First-principles data

| crystal | space group | case | method | remark | result | measured |
|---|---|---|---|---|---|---|
| PdFe | #221 | - | MS2 | not the ground state | average DOS within approximately ±0.2 eV of the Fermi level 1.003 states/eV per atom; average v_F 3.393 10⁵ m/s; spin polarization near the Fermi level -73.46 %; maximum local spin moment 3.122 μ_B | PdFe (CuAu type, P4/mmm): ordered moment 2.9 μB (for Fe, ordered state) |
| Ti₃Hf₂C₂N₃ | #44 | - | LAK | - | average DOS within approximately ±0.2 eV of the Fermi level 0.324 states/eV per atom | - |
| TiVO₄ | #119 | shear strain of +2.25% between the [110] and [001] directions | DFT-r2SCAN | - | average DOS within approximately ±0.2 eV of the Fermi level 0.528 states/eV per atom; spin polarization near the Fermi level 99.99 %; maximum local spin moment 1.051 μ_B | - |
| SiC (carborundum) | #8 | - | DFT-r2SCAN | - | average DOS within approximately ±0.2 eV of the Fermi level 0.145 states/eV per atom | - |
| WSiC₂ | #31 | under biaxial strain of +0.75% in the (010) plane | DFT-r2SCAN | - | average DOS within approximately ±0.2 eV of the Fermi level 0.432 states/eV per atom | - |
| Sb₂V₂P₃Cl₃ | #25 | at 1.5 GPa | DFT-PBEsol | - | average DOS within approximately ±0.2 eV of the Fermi level 0.711 states/eV per atom; spin polarization near the Fermi level 29.42 %; maximum local spin moment 1.575 μ_B | - |
| B2 NiAl | Pm-3m | +3.6% uniaxial strain along [001], other dimensions held | DFT-PBE | - | average DOS within approximately ±0.2 eV of the Fermi level 0.431 states/eV per atom; average v_F 6.804 10⁵ m/s; strain energy E_s 9.928 meV/atom; stress along the uniaxial loading direction (positive for tension) 6.657 GPa | - |
| VPtNi | #44 | - | rSCAN | - | average DOS within approximately ±0.2 eV of the Fermi level 0.803 states/eV per atom; average v_F 3.629 10⁵ m/s | - |
| Ni₃Sn₄ | #12 | biaxially strained by +1% in the (001) plane, cell otherwise fixed | AM05 | - | average DOS within approximately ±0.2 eV of the Fermi level 0.425 states/eV per atom | - |
| ScTaH2 | Pmmm | +0.75% biaxial strain in the (001) plane | DFT-PBE | - | average DOS within approximately ±0.2 eV of the Fermi level 0.380 states/eV per atom; average v_F 3.527 10⁵ m/s | - |
| LaB₆ (lanthanum hexaboride) | #221 | - | revPBE+U | - | average DOS within approximately ±0.2 eV of the Fermi level 0.136 states/eV per atom | - |
| BaSrTiNbO6 | F-43m | - | DFT-r2SCAN | - | average DOS within approximately ±0.2 eV of the Fermi level 0.211 states/eV per atom | - |
| LaBi | Fm-3m | - | PBE+D4 | - | average DOS within approximately ±0.2 eV of the Fermi level 0.157 states/eV per atom; average v_F 6.326 10⁵ m/s; Hill shear modulus 29.21 GPa; modulus of elasticity (Hill average) 73.95 GPa; C11 134.9 GPa; C12 11.54 GPa | - |
| GdRuNiSi₂ | #119 | [001] axis strained uniaxially by +1.5% | DFT-r2SCAN | - | average DOS within approximately ±0.2 eV of the Fermi level 0.425 states/eV per atom; spin polarization near the Fermi level 3.98 %; maximum local spin moment 6.837 μ_B | - |
| L12 Fe3Ni | Pm-3m | -3.6% biaxial strain in the (111) plane | DFT-PBE | - | average DOS within approximately ±0.2 eV of the Fermi level 1.444 states/eV per atom; spin polarization near the Fermi level 29.99 %; maximum local spin moment 1.578 μ_B | - |
| WMo | R-3m | - | WC | - | average DOS within approximately ±0.2 eV of the Fermi level 0.754 states/eV per atom; average v_F 6.898 10⁵ m/s | - |